[hybrid DFT (HSE06)] β-Si₃N₄, Pt replacing Si (Pt_Si), charge +1, spin 1/2, about Cs symmetry, nucleus: N with 2 Si at 1.76 Å and 1 Pt at 2.00 Å, 2.0 Å from the atom with the most spin: ¹⁴N principal hyperfine coupling constant (smallest in magnitude) = -2.43 MHz, principal component of A(¹⁴N) with the second-largest magnitude = -3.59 MHz, largest-magnitude principal value of the ¹⁴N hyperfine tensor = 14.0 MHz, core polarisation term of the ¹⁴N isotropic HFCC = -5.08 MHz
[hybrid DFT (HSE06)] bixbyite In₂O₃ in Ia3̄, N-N pair (N_O–N_O), charge +3, spin 1/2, about C1 symmetry, nucleus: N with 1 N at 1.18 Å and 2 In at 2.34 to 2.45 Å, part of the defect, 1.18 Å from the atom with the most spin: ¹⁴N principal hyperfine coupling constant (smallest in magnitude) = -15.5 MHz, principal component of A(¹⁴N) with the second-largest magnitude = -16.4 MHz, largest-magnitude principal value of the ¹⁴N hyperfine tensor = 53.4 MHz, core polarisation term of the ¹⁴N isotropic HFCC = -22.1 MHz
[hybrid DFT (HSE06)] wurtzite GaN in P63mc, B on Ga's site next to interstitial N, charge +1, spin 1, about Cs symmetry, nucleus: N with 1 N at 1.27 Å and 2 Ga at 1.96 Å, part of the defect, 1.27 Å from the atom with the most spin: ¹⁴N principal hyperfine coupling constant (smallest in magnitude) = 7.74 MHz, principal component of A(¹⁴N) with the second-largest magnitude = -9.68 MHz, largest-magnitude principal value of the ¹⁴N hyperfine tensor = 36.8 MHz, core polarisation term of the ¹⁴N isotropic HFCC = -20.6 MHz
[hybrid DFT (HSE06)] AlN, P replacing N (P_N), charge +1, spin 1/2, about C3v symmetry, nucleus: N with 4 Al at 1.85 to 1.91 Å, 3.11 Å from the atom with the most spin, mean of 3 alike: ¹⁴N principal hyperfine coupling constant (smallest in magnitude) = 3.15 MHz, principal component of A(¹⁴N) with the second-largest magnitude = 3.20 MHz, largest-magnitude principal value of the ¹⁴N hyperfine tensor = 13.9 MHz, core polarisation term of the ¹⁴N isotropic HFCC = -3.45 MHz
[hybrid DFT (HSE06)] Si2N2O in Cmc21, P on Si's site, charge 0, spin 1/2, about C1 symmetry, nucleus: N with 2 Si at 1.71 Å and 1 P at 1.81 Å, 1.81 Å from the atom with the most spin (remark: this charge is never the stable one): ¹⁴N principal hyperfine coupling constant (smallest in magnitude) = 70.2 MHz, principal component of A(¹⁴N) with the second-largest magnitude = 70.7 MHz, largest-magnitude principal value of the ¹⁴N hyperfine tensor = 100 MHz, core polarisation term of the ¹⁴N isotropic HFCC = -8.71 MHz
[hybrid DFT (HSE06)] h-BN, O replacing N (O_N), at the measured lattice, charge 0, spin 1/2, about Cs symmetry, nucleus: N with 3 B at 1.44 Å, 3.16 Å from the atom with the most spin: ¹⁴N principal hyperfine coupling constant (smallest in magnitude) = 9.12 MHz, principal component of A(¹⁴N) with the second-largest magnitude = 9.12 MHz, largest-magnitude principal value of the ¹⁴N hyperfine tensor = 13.8 MHz, core polarisation term of the ¹⁴N isotropic HFCC = -1.17 MHz
[hybrid DFT (HSE06)] Si, B-N pair (B_Si–N_Si), charge -1, spin 1/2, about C3v symmetry, nucleus: N with 3 Si at 1.83 to 1.84 Å, part of the defect, 3.48 Å from the atom with the most spin (remark: sensitive to the k-mesh): ¹⁴N principal hyperfine coupling constant (smallest in magnitude) = 27.0 MHz, principal component of A(¹⁴N) with the second-largest magnitude = 27.0 MHz, largest-magnitude principal value of the ¹⁴N hyperfine tensor = 27.8 MHz, core polarisation term of the ¹⁴N isotropic HFCC = 0.48 MHz